DFT results

Those unreacted O-H bonds that were held in place (5 per cell) around the step O-H* + Hf(NMe2)4 → O-Hf(NMe2)3* + HNMe2 on β-Si$_{3}$N$_{4}$(0001) with surface densities of 6.0 nm⁻² for OH and 6.0 nm⁻² for NH (supercell cross-section 1.5 nm²) was studied in finite-field PBEsol (remark: not checked against measurements; the product may have lower forms; each bond is taken as a local mode), where its combined infrared band strength of their stretches following the step, for polarisation normal to the surface equals 78 km/mol. Within finite-field PBEsol, those unreacted O-H bonds that were held in place (2 per cell) around the step O-H* + TiCl4 → O-TiCl3* + HCl on hydroxylated m-HfO$_{2}$($\bar{1}$11) with 2.3 terminal and 2.3 bridging OH groups per nm² (supercell cross-section 1.3 nm²) (remark: not checked against measurements; the product may have lower forms; each bond is taken as a local mode) is found to have a combined infrared band strength of their stretches following the step, for polarisation normal to the surface of 21 km/mol. Those unreacted Si-H bonds that were held in place (1 per cell) around the step Si-H* + Hf(NMe2)4 → Si-Hf(NMe2)3* + HNMe2 on hydrogen-covered (100) face of Si$_{0.5}$Ge$_{0.5}$ (2×1 phase, one H bound to each dimer atom) (supercell cross-section 1.2 nm²) was studied in finite-field PBEsol (remark: not checked against measurements; one random arrangement of the alloy; each bond is taken as a local mode), where its total integrated IR intensity of their stretching bands before the step (out-of-plane polarization) equals 13 km/mol. Within finite-field PBEsol, those unreacted O-H bonds that were held in place (14 per cell) around the step Ru(dmbd)(CO)3 → Ru(dmbd)(CO)2* + CO (dmbd = 2,3-dimethylbutadiene) on hydroxyl-terminated α-Al$_{2}$O$_{3}$(0001) (15.3 μ-OH/nm²) (supercell cross-section 1.4 nm²) (remark: not checked against measurements; each bond is taken as a local mode) is found to have a total integrated IR intensity of their stretching bands before the step (out-of-plane polarization) of 72 km/mol. Those unreacted Si-H bonds that were held in place (2 per cell) around the step O-H* + O-MoO2Cl* → (O)2MoO2* + HCl (earlier: MoO2Cl2 binds at O-H and loses Cl as HCl) on OH/H-terminated Si(100)-(2×1) (one of each per dimer, all OH on the same side of the dimer row) (supercell cross-section 1.2 nm²) was studied in finite-field PBEsol (remark: not checked against measurements; another conformer than in r2SCAN+rVV10; the product may have lower forms; each bond is taken as a local mode), where its combined infrared band strength of their stretches following the step, for polarisation normal to the surface equals 16 km/mol. Within finite-field PBEsol, those unreacted S-H bonds that were held in place (2 per cell) around the step S-H* + SiMe3(NMe2) → S-SiMe3* + HNMe2 on SH/H-terminated Ge(100)-(2×1) (one of each per dimer, all SH on the same side of the dimer row) (supercell cross-section 1.3 nm²) (remark: not checked against measurements; each bond is taken as a local mode) is found to have a total integrated IR intensity of their stretching bands before the step (out-of-plane polarization) of 0.0 km/mol. Those unreacted Si-H bonds that were held in place (14 per cell) around the step CH3(g) + H* → CH4(g) (at a surface Si atom) on H-covered 3C-SiC(001)-2×1 (1.5 nm² cell) was studied in finite-field PBEsol (remark: not checked against measurements; the product may have lower forms; each bond is taken as a local mode), where its combined infrared band strength of their stretches following the step, for polarisation normal to the surface equals 138 km/mol. Within finite-field PBEsol, those unreacted O-H bonds that were held in place (4 per cell) around the step O-HfCl3* + NH3 → O-HfCl2(NH2)* + HCl (earlier: HfCl4 binds at O-H and loses Cl as HCl) on α-cristobalite SiO2(101) with 4.9 single silanols per nm² (1.6 nm² cell) (remark: not checked against measurements; another conformer than in r2SCAN+rVV10; each bond is taken as a local mode) is found to have a total integrated IR intensity of their stretching bands before the step (out-of-plane polarization) of 161 km/mol. Those unreacted N-H bonds that were held in place (4 per cell) around the step N-H* + HfCl4 → N-HfCl3* + HCl on AlN(10$\bar{1}$0) passivated with one NH$_{2}$ group on every outermost Al and one H atom on every outermost N (supercell cross-section 0.9 nm²) was studied in finite-field PBEsol (remark: not checked against measurements; the product may have lower forms; each bond is taken as a local mode), where its combined infrared band strength of their stretches following the step, for polarisation normal to the surface equals 88 km/mol.